| crystal | case | theory | remark | result |
|---|---|---|---|---|
| interstitial oxygen near the interface between amorphous ZrO2 and the underlying amorphous SiO2 | distance to interface 1 = 0.8 Å, in a-ZrO2, CN(O) = 2 at q = +2, CN(Zr) = 3 at q = -2 | HSE06 | one site in one model; a metastable level; the defect moves or rebonds away from this site; its depth differs with its charge; this method missed its lab check; includes rebonding | vertical level above valence band of amorphous ZrO2 (charge +1 to 0) 2.73 eV; relaxation energy after the vertical transition (charge +1 to 0) 1.65 eV; mass-weighted displacement ΔQ between the charge states (+1/0) 13.8 amu^½ Å |
| oxygen vacancy (V_O) close to the interface between amorphous ZrO2 and amorphous Al2O3 | at a depth of 5.2 Å in amorphous Al2O3 from interface 1, 3-fold coordinated by Al | HSE06 | one site in one model; a metastable level; this method missed its lab check; includes rebonding | vertical level above valence band of amorphous ZrO2 (charge +1 to 0) 4.15 eV; relaxation energy after the vertical transition (charge +1 to 0) 1.78 eV; vertical level above valence band of amorphous ZrO2 (charge 0 to +1) 0.54 eV; relaxation energy after the vertical transition (charge 0 to +1) 1.83 eV; mass-weighted displacement ΔQ between the charge states (+1/0) 12.0 amu^½ Å |